Simulation summary

Compound & Space group & Functional & Occupation n_4p per Ga atom & Occupied Ga 4p band centre relative to E$_F$ [eV] \\
\hline
Au1 Ca1 Ga1 Zn2 & #44 & r2SCAN & 3.1 & -2.95 \\